Compound	Symmetry	System	measured	Functional	Remark	Result
InAlAs2	P3m1	(11-20) surface, 12.4 Å film	-	DFT-r2SCAN	-	electron affinity 3.85 eV
ZrWO4	I41/amd	neutral Zr-on-W antisite, 24-atom cell	-	DFT-HSE06	-	average DOS within approximately ±0.4 eV of the Fermi level 0.232 states/eV per atom
Sc3HfAl8	#160	-	-	vdW-DF-cx	-	average DOS within approximately ±0.4 eV of the Fermi level 0.507 states/eV per atom
Sr3Ta4O12	Im-3	Zr substituting for Sr, 1 in 6	-	MACE-MPA-0 (machine-learned potential)	-	energy of substitution 4.14 eV
(11-20)-oriented KGdTe2 surface	#166	8.9 Å thick film	-	DFT-HSE06	-	calculated energy gap 2.09 eV
Mg3La4Sc	#123	-	-	PET-OMat-S (machine-learned potential)	without LO-TO splitting	ω_max(Γ) 195 cm-1
CaCo2As2	I4/mmm	neutral Co vacancy, 25-atom cell	-	DFT-r2SCAN	-	average DOS within approximately ±0.4 eV of the Fermi level 0.513 states/eV per atom; spin polarisation in the vicinity of the Fermi level 4.37 %; net spin magnetization integrated over the cell 7.274 μB; largest atomic spin magnetic moment 0.863 μB
TiNi	#63	-	TiNi (phase not stated): band gap = 0 eV (metallic, no gap)	mBEEF	-	calculated energy gap 0.00 eV
(100)-oriented CaNi2O5 surface	#59	5.4 Å thick film	-	r²SCAN+rVV10	-	ionization energy 4.52 eV
(101)-oriented Ba2LaRh surface	#129	8.0 Å thick film	-	HSE12s	-	electron work function 2.37 eV
hcp Al	P63/mmc	Au substituting for Al, 1 in 36	-	r²SCAN-L	doubtful	average DOS within approximately ±0.4 eV of the Fermi level 0.381 states/eV per atom
Ca3InO	#221	Na_{Ca}, with 16.7% sodium	-	LDA (VWN)	-	average DOS within approximately ±0.4 eV of the Fermi level 0.512 states/eV per atom
tetragonal WO3	#130	-	WO3 (monoclinic I (γ), P21/c): band gap = 2.71 eV (quasi-cubic-like crystals, nearly equal {002}, {200}, {020} facets)	DFT-HSE06	-	calculated width of the largest electronic gap close to EF 1.676 eV; calculated energy of the lowest unoccupied state relative to the highest occupied state 1.676 eV
RuPdAs	#216	-	-	GAM	-	calculated energy gap 0.00 eV
Ru4Pt3	I4/mmm	-	-	PET-MAD-S 1.6 (machine-learned potential)	-	formation enthalpy -0.01 eV per atom
MgZn5S5Te	#156	neutral S_{Te}, vs. pure elements, 48 atoms/cell	-	TM	doubtful: it includes the strain energy of another functional's geometry	energy of formation -1.11 eV
(001)-oriented LaPtAl surface	#62	7.8 Å thick film	-	DFT-r2SCAN	-	calculated energy gap 0.00 eV
Zn2SnGeAs4	I-4	Si substituting for Sn, 1 in 5	-	rev-vdW-DF2	doubtful: it includes the strain energy of another functional's geometry	energy of substitution -0.03 eV
FeNb2O6	C2/m	(001) surface, 6.0 Å film	-	PBEsol+DMFT	-	largest long-lived d-shell local moment in the paramagnetic state 3.850 μB; largest instantaneous d-electron local moment 3.874 μB
ordered HfSTe0.25Se0.75	-	free-standing 2D crystal	-	rev-vdW-DF2	doubtful: it includes the strain energy of another functional's geometry	mixing enthalpy ΔH_mix with respect to HfSTe and HfSSe in the same 2D structure 1.034 meV atom⁻¹
(001)-oriented BiGaO3 surface	#14	11.3 Å thick film	-	DFT-r2SCAN	-	calculated minimum direct energy gap 3.555 eV
Ca5Ga3	#69	neutral Ca_{Ga} (site 2 of 3), periodic cell with 32 atoms	-	r²SCAN+SOC	doubtful: the average over energy may be far from the value at the Fermi level itself, and can even change the other way	average DOS within approximately ±0.4 eV of the Fermi level 0.722 states/eV per atom
MgY8S4	#12	neutral C_{i}, vs. pure elements, 26 atoms/cell	-	SG4	doubtful: it includes the strain energy of another functional's geometry	energy of formation -0.77 eV
Zr2Ru3PdSi3	#38	-	-	r²SCAN-L	-	calculated energy gap 0.00 eV
ordered Sc2Sn0.25Si0.25Ge0.5S	#12	-	-	MACE-MPA-0 (machine-learned potential)	-	formation enthalpy -1.27 eV per atom
(100)-oriented Mg5In2Ga surface	#139	4.5 Å thick film	-	DFT-r2SCAN	-	electron work function 3.75 eV
Mg6Ga2N	Fm-3m	(111) surface, 5.0 Å film	-	DFT-r2SCAN	doubtful	average DOS within approximately ±0.2 eV of the Fermi level 0.458 states/eV per atom
(10-11)-oriented CeAl2Ge2 surface	#164	9.7 Å thick film	-	DFT-PBEsol	-	surface formation energy 0.81 J m-2
cubic PdSe2	-	Cr_{Pd}, 1 out of 8	-	DFT (LDA)	-	average DOS within approximately ±0.4 eV of the Fermi level 0.600 states/eV per atom; spin polarisation in the vicinity of the Fermi level -5.27 %; net spin magnetization integrated over the cell 2.105 μB; largest atomic spin magnetic moment 2.402 μB
TiZr8	P6/mmm	-	-	DFT-r2SCAN	-	average DOS within approximately ±0.4 eV of the Fermi level 0.990 states/eV per atom
Pt2Fe2NiSi2	Cm	-	-	DFT-PBEsol	-	net magnetization 0.64 Bohr magnetons per atom
InGaN2	Amm2	neutral Ga vacancy (site 1 of 2), 32-atom cell	-	DFT (LDA)	-	net spin magnetization integrated over the cell 2.935 μB; largest atomic spin magnetic moment 0.761 μB